Calculated properties

indium monophosphide (InP) (space group I-4m2), Pb-for-In substitution (Pb_In), biaxial ε_∥ = -0.5% on (001), doping level 1/16
functional: PBE+D3(BJ)
remark: doubtful: it includes the strain energy of another functional's geometry
ΔE_sub: 1.38 eV

Sc2In2AlGaN6 (space group Pmm2), Sn-for-In substitution (Sn_In) (site 2 of 2), site fraction 1/4
functional: GGA-PBE
ΔE_sub: 1.22 eV

ZrSnSe4 (space group P-3m1), Bi-for-Sn substitution (Bi_Sn), site fraction 1/4
functional: vdW-DF
remark: doubtful: it includes the strain energy of another functional's geometry
ΔE_sub: 0.76 eV

MgInAl2Si2 (space group Pmn21), Ge-for-Si substitution (Ge_Si) (next to 4 Al, 2 In and 3 Mg), site fraction 1/8
functional: BLYP
remark: doubtful: it includes the strain energy of another functional's geometry
ΔE_sub: -0.21 eV

Ir2P (space group Fm-3m), Se substituting for P, 1 in 8
functional: GGA-PBEsol
remark: doubtful: it includes the strain energy of another functional's geometry
ΔE_sub: 3.14 eV

antimony selenide iodide (SbSeI) (space group Pnma), P-for-Se substitution (P_Se), site fraction 1/8
functional: PET-OMat-S (machine-learned potential)
remark: doubtful: it includes the strain energy of another functional's geometry
ΔE_sub: 1.24 eV

α-quartz SiO2 (space group P3121), N substituting for O, 1 in 18
functional: SevenNet-l3i5+D3(BJ) (machine-learned potential)
ΔE_sub: 5.39 eV

LaYCu2Sb4 (space group P4mm), Ba substituting for La, 1 in 4
functional: r2SCAN+D3(BJ)-ATM
remark: doubtful: it includes the strain energy of another functional's geometry
ΔE_sub: 1.05 eV